We ran transition-state theory on r²SCAN+rVV10 (no better than guessing on published processes) on the initial uptake of bis(1-dimethylamino-2-propoxo)copper with no inhibitor on bare TiN(100) versus amorphous SiO2 with 4.1 OH per nm² (precursor at 10 Pa) (remark: this method missed its lab check on sticking probabilities; first steps on ideal surfaces, not a film's selectivity; one patch of a glass that a learned potential made; the slab has a lower form; this approach missed its lab check on selectivity; uptake on TiN(100) may be too high) and found that its log10 of the uptake rate on TiN(100) over that on SiO2 (150 °C) is 0.0, its log10 of the uptake rate on TiN(100) over that on SiO2 (250 °C) is 0.0 and its log10 of the uptake rate on TiN(100) over that on SiO2 (350 °C) is 0.0.